Calculated properties

CaScMnO$_{4}$ [P2$_{1}$2$_{1}$2$_{1}$, no. 19] / PBE+U / cell volume per atom: 14 Å³/atom
FeCo$_{2}$Pd [P2/m, no. 10] / DFT-PBE / density of states N(E) averaged over approximately E$_{F}$ ± 0.2 eV: 0.861 states/eV per atom / average band velocity magnitude at E$_{F}$: 3.085 10⁵ m/s / degree of spin polarisation around E$_{F}$: -67.58 % / maximum atom-resolved spin moment: 2.770 μ_B
Hg$_{2}$BeSTe$_{2}$ [Imm2, no. 44] / DFT-PBEsol (remark: without LO-TO splitting) / maximum zone-center phonon frequency (no LO-TO splitting): 432 cm-1
cubic zinc(II) sulfide, uniaxially strained by -2.4% along [110], zero transverse strain / DFT-r2SCAN / strain energy E$_{s}$: 5.565 meV atom⁻¹ / σ (uniaxial, tension positive): -3.480 GPa